{"compound": "Sr3MgGeN4", "space_group": "Pnna", "method": "DFT (r2SCAN)", "density-of-states mass of conduction electrons [mₑ]": 0.31, "effective density of states for electrons at room temperature [cm⁻³]": 4.3e+18, "energy difference between the first and second conduction bands [eV]": 0.93, "effective mass of holes [mₑ]": 2.2, "valence-band density-of-states effective mass [mₑ]": 2.1, "N_v at room temperature [cm⁻³]": 7.4e+19}
{"compound": "Ba5Ru2O9(O2)", "space_group": "C2/c", "method": "DFT (r2SCAN)", "formation enthalpy [eV/atom]": -2.27}
{"compound": "Fe3Ir2Pd", "space_group": "P4/mmm", "method": "DFT (r2SCAN)", "density of states at the Fermi energy including spin-orbit interaction [per eV per atom]": 0.61}
{"compound": "C26H48Cl2P2Pd", "space_group": "P1", "method": "r2SCAN + SOC", "r2SCAN gap with SOC [eV]": 3.39}
{"compound": "LaPt3Al6", "space_group": "P21/m", "method": "DFT (r2SCAN)", "La 5d PDOS at E_F (states/eV/La atom)": 0.72, "La 4f PDOS at E_F (states/eV/La atom)": 0.083, "Pt 5d PDOS at E_F (states/eV/Pt atom)": 0.18, "Al 3p PDOS at E_F (states/eV/Al atom)": 0.29}
{"compound": "Zn2TeS", "space_group": "P-4m2", "method": "DFT (r2SCAN)", "density-of-states mass of conduction electrons [mₑ]": 0.17, "effective density of states for electrons at room temperature [cm⁻³]": 1.8e+18, "energy difference between the first and second conduction bands [eV]": 1.59, "effective mass of holes [mₑ]": 0.46, "valence-band density-of-states effective mass [mₑ]": 1.4, "N_v at room temperature [cm⁻³]": 4e+19}
{"compound": "La6GeSe3S2", "space_group": "C2/m", "method": "r2SCAN+rVV10", "D(E_F) [per eV per atom]": 0.41}
{"compound": "AgSe", "space_group": "C2/c", "method": "DFT (r2SCAN)", "bulk modulus K [GPa]": 42}
{"compound": "Co7Al3", "space_group": "C2/m", "method": "DFT (r2SCAN)", "Co 3d PDOS per atom integrated over occupied states": 7.8, "cobalt 3d band centre (filled states only, Fermi level at zero) [eV]": -2.75, "Al 3p PDOS per atom integrated over occupied states": 2.6, "aluminum 3p band centre (filled states only, Fermi level at zero) [eV]": -4.27}
{"compound": "sigma-Ni2P2O7", "method": "r2SCAN+U", "elastic stiffness C44 [GPa]": 79.6, "elastic stiffness C55 [GPa]": 96.6, "elastic stiffness C66 [GPa]": 94.5, "elastic stiffness C15 [GPa]": 6.3, "elastic stiffness C25 [GPa]": 1.3, "elastic stiffness C35 [GPa]": 22.3}
{"compound": "BiSnO2F", "space_group": "P21/m", "method": "r2SCAN shifted to the HSE06 gap", "zero-frequency electronic refractive index": 2.25, "clamped-ion dielectric permittivity ε(∞)": 5.05, "n(589 nm)": 2.38, "long-wavelength birefringence": 0.071, "Δn(589 nm)": 0.126, "Abbe value": 11}
{"compound": "ZrFeCoP2", "space_group": "I-4m2", "method": "DFT (r2SCAN)", "shear elastic modulus [GPa]": 103, "elastic modulus [GPa]": 263, "Poisson coefficient": 0.27, "crystal density [g/cc]": 6.95, "bulk modulus B [GPa]": 192, "universal anisotropic index": 0.13}
{"compound": "CrCoRu", "space_group": "P21/m", "method": "r2SCAN + SOC", "anisotropy constant K [MJ/m³]": 0.48, "magnetocrystalline anisotropy energy [meV per magnetic atom]": 0.056, "magnetization due to electron spin [T]": 0.07}
{"compound": "NaNi2IO6", "space_group": "R3", "method": "r2SCAN+U", "computed bandgap energy [eV]": 2.36}
{"compound": "Cs3U2Ge2O11", "space_group": "P21/c", "method": "r2SCAN+U shifted to the HSE06 gap", "zero-frequency electronic refractive index": 1.78, "clamped-ion dielectric permittivity ε(∞)": 3.15, "n(589 nm)": 1.80, "long-wavelength birefringence": 0.039, "Δn(589 nm)": 0.046, "Abbe value": 38}
{"compound": "BaY2PdSe4", "space_group": "Cmcm", "method": "r2SCAN+rVV10 shifted to the HSE06 gap", "zero-frequency electronic refractive index": 2.79, "clamped-ion dielectric permittivity ε(∞)": 7.76, "n(589 nm)": 3.00, "long-wavelength birefringence": 0.111, "Δn(589 nm)": 0.239, "photon energy hν at the 1 per micron onset of direct absorption [eV]": 1.48}
{"compound": "CsAuNpS3", "space_group": "Cmcm", "method": "r2SCAN+rVV10", "unsigned on-site spin magnetic moment (Np, w/ SOC) [μ_B]": 2.84, "total spin magnetic moment with spin-orbit coupling [μB per formula unit]": 2.88}
{"compound": "CoIn2O4", "space_group": "Fd-3m", "method": "hybrid DFT (HSE06)", "largest sphere-integrated Co moment magnitude [μ_B]": 2.58}
{"compound": "B2CS", "space_group": "I-42d", "method": "DFT (r2SCAN)", "in-plane (ab) electron effective mass [mₑ]": 0.26, "effective electron mass in the c direction [mₑ]": 5.7}
{"compound": "Mg3AuGa3", "space_group": "C2/m", "method": "DFT (r2SCAN)", "CIELAB lightness L*": 85, "a* value": 1, "b* value": -3, "C* (CIELAB color)": 3}
{"compound": "Ir2GeSb", "space_group": "Pmc21", "method": "DFT (r2SCAN)", "V_zz at the Ge nucleus [×10²¹ V/m²]": 15.8, "η_Q(Ge)": 0.55, "magnitude of the Ge quadrupole coupling constant [MHz]": 74.8, "frequency of the uppermost Ge NQR line [MHz]": 12.2, "V_zz at the Sb nucleus [×10²¹ V/m²]": -10.4, "η_Q(Sb)": 0.91}
{"compound": "CoPt2Te6", "space_group": "C2/m", "method": "r2SCAN+rVV10", "Co 3d PDOS per atom integrated over occupied states": 8.0, "cobalt 3d band centre (filled states only, Fermi level at zero) [eV]": -1.58, "Pt 5d PDOS per atom integrated over occupied states": 8.8, "platinum 5d band centre (filled states only, Fermi level at zero) [eV]": -4.15, "Te 5s PDOS per atom integrated over occupied states": 1.9, "tellurium 5s band centre (filled states only, Fermi level at zero) [eV]": -11.58}
{"compound": "Pa2Pu3ZrN6", "space_group": "C2/m", "method": "DFT (r2SCAN)", "Pa 6d PDOS at E_F (states/eV/Pa atom)": 0.17, "Pa 5f PDOS at E_F (states/eV/Pa atom)": 0.55, "Pu 6d PDOS at E_F (states/eV/Pu atom)": 0.24, "Pu 5f PDOS at E_F (states/eV/Pu atom)": 0.32, "Zr 4d PDOS at E_F (states/eV/Zr atom)": 0.48, "N 2p PDOS at E_F (states/eV/N atom)": 0.028}
{"compound": "Cu6Ga2Al", "space_group": "C2/m", "method": "DFT (r2SCAN)", "closest Cu–Ga contact distance [Å]": 2.48, "closest Cu–Al contact distance [Å]": 2.55}
{"compound": "Cs2Zn(N3)4", "space_group": "Pca21", "method": "DFT (r2SCAN)", "bulk-to-shear modulus ratio": 2.36, "longitudinal acoustic velocity [km/s]": 2.61, "v_t [km/s]": 1.36, "mean sound speed [km/s]": 1.52, "Θ_D [K]": 172, "minimum lattice thermal conductivity [W/(m K)]": 0.43}
{"compound": "LiYHf2N4", "space_group": "Cmcm", "method": "DFT (r2SCAN)", "computed E_g (direct) [eV]": 0.90, "computed band-gap energy (incl. SOC) [eV]": 0.51}
{"compound": "Fe2(O2)F5", "space_group": "Imma", "method": "r2SCAN+U", "electron effective mass [mₑ]": 0.54}
{"compound": "SrMnTaO5", "space_group": "C2/c", "method": "r2SCAN+U", "closest Mn–O contact distance [Å]": 1.88, "closest Ta–O contact distance [Å]": 1.97, "closest Sr–O contact distance [Å]": 2.50}
{"compound": "CrMnRh6", "space_group": "P4/mmm", "method": "DFT (r2SCAN)", "magnetic moment [μB/atom]": 0.00}
{"compound": "Pr2Mo2C3", "space_group": "P21/c", "method": "DFT (r2SCAN)", "ratio of absorption cross-section to particle volume for a small sphere suspended in water at wavelengths of 400 to 700 nm [μm²/μm³]": 14, "ratio of absorption cross-section to particle volume for a small sphere suspended in water at wavelengths of 700 to 1350 nm [μm²/μm³]": 5.7}
{"compound": "Ti3GaCN", "space_group": "P-3m1", "method": "DFT (r2SCAN)", "D(E_F) [per eV per atom]": 0.43}
{"compound": "Rb3Ce2ThSe6", "space_group": "C2/m", "method": "hybrid DFT (HSE06)", "computed bandgap energy [eV]": 0.00}